DFT results

r²SCAN+rVV10 predicts that the reaction Ge-H* + Si2Cl6 → Ge-Si(SiCl3)Cl2* + HCl (ligand exchange on a hydrogen-ended surface; SiCl3 = trichlorosilyl) on Ge(111), with one H on each top Ge atom (1.25 nm² cell) has a bond distance of the new Si-Ge bond in the product state of 2.41 Å.
r²SCAN+rVV10 predicts that the reaction SiH3CH3(g) → SiH2CH3* + H* (dissociative adsorption) at the two atoms of one dimer (bare Ge and bare Ge) on clean Ge0.875Sn0.125(001)-2×1, strained to the lattice of Ge (−1.9%) (2.56 nm² cell) (remark: one random arrangement of the alloy) has a bond distance of the new Si-Ge bond in the product state of 2.37 Å and a bond distance of the new H-Ge bond in the product state of 1.54 Å.